Computed values

Cd2Sn2P3Sb (C2), +4.5% biaxial strain in the (010) plane, other dimensions held / HISS / computed electronic band gap: 0.7 eV